According to r²SCAN, CsAlSe₂ (Ama2, #40) has a density of 3.402 g/cm³, a mean distance to the nearest neighbour of 2.707 Å, a lattice constant a of 6.124 Å, a lattice constant b of 13.12 Å, a lattice constant c of 7.721 Å and a mean distance from Se to its 2 nearest neighbours of 2.394 Å.